Computed values

According to r2SCAN+rVV10, a (010) slab of monoclinic Ca5MnP4 (space group Cm, No. 8) (8.1 Å slab) (remark: not the ground state) has a CBM depth below vacuum of 3.10 eV.
At the DFT-LDA level, an In-for-Ag substitution in rhombohedral AgMg4SrZn2 (space group R-3m, No. 166) (site fraction 1/4) (remark: doubtful: it includes the strain energy of another functional's geometry) shows a substitutional energy of 0.31 eV.
According to PBE0, a neutral Al-on-Ga antisite (site 2 of 2) in Ga4Al3Sb7 (space group P1) (28-atom cell) has a theoretical largest gap near E_F of 1.937 eV and a theoretical gap between the highest occupied and lowest unoccupied levels of 1.937 eV.
According to DFT (PBEsol), Zn substituting for Ge in Fe3Ge (space group Pm-3m) (1 in 8) has a length of lattice vector a of 3.586 Å, an average bond length at the dopant site (12 nearest neighbors) of 2.532 Å and a relative change in volume per atom of 0.235 %.
According to rVV10, a Si-for-Bi substitution (next to 3 Bi) in sulphotsumoite (Bi3STe2) (site fraction 1/18) (remark: doubtful: the moment doesn't fit the electron count, so bands are partly filled on this k-mesh) has a total spin magnetic moment of the cell of 0.553 Bohr magnetons and a max. atomic spin moment m_s of 0.079 Bohr magnetons.
At the HISS level, a 2D sheet of GaIn3SSe3 shows a theoretical largest gap near E_F of 2.730 eV and a theoretical gap between the highest occupied and lowest unoccupied levels of 2.730 eV.
At the DD-PBE0 level, Sr3AlO4F (space group I4/mcm) shows a theoretical largest gap near E_F of 6.987 eV and a theoretical gap between the highest occupied and lowest unoccupied levels of 6.987 eV.
At the HSE06 hybrid DFT level, the (11-20) surface of MgRh4Zn3 (space group R-3m) (10.6 Å film) shows a vacuum work function of 4.65 eV.
According to DFT (PBEsol), tetragonal Al2CuSe4 (space group I-42m, No. 121) has a lowest zone-centre optic mode frequency (negative when imaginary) of 79.19 cm-1.
According to r2SCAN+SOC, the (100) surface of Ca2Sc2Sb2P (space group I4/mmm) (12.1 Å film) has an electronic density of states near the Fermi level (within about 0.2 eV) of 0.605 states/eV per atom.
According to r2SCAN meta-GGA, Si substituting for Al in GaAl2BP4 (space group Amm2) (1 in 8) has a length of lattice vector a of 3.691 Å, a lattice parameter b of 7.392 Å, a unit cell dimension c of 10.56 Å, an average bond length at the dopant site (4 nearest neighbors) of 2.276 Å and a relative change in volume per atom of -0.954 %.
According to MS0, a Mo-for-Fe substitution in rhombohedral FeLa2LiO6 (space group R-3, No. 148) (site fraction 1/4) (remark: not the ground state; doubtful: it includes the strain energy of another functional's geometry) has a substitutional energy of -3.16 eV.